DFT results

1. ScInGaAlS6 in Cm: GGA-PBEsol (remark: doubtful: the cell and its end members may not have kept one structure) alloy formation enthalpy from the Cm parent compounds In2GaAlS6 and Sc2GaAlS6 -6.829 meV per atom